Computed values

Nb3Co4Zn (R-3m); HSE06; volume: 14.2 Å3/atom
In₄PAsSb₂ (No. 38); AM05; volume: 31.3 Å3/atom